With DFT-r2SCAN, we obtain for Sc2RbF7 (Cmmm) a volumetric mass density of 3.58 g/cc, an E_compound − E_competing phases of -10 meV/atom and an E_coh per atom of 5.56 eV/atom.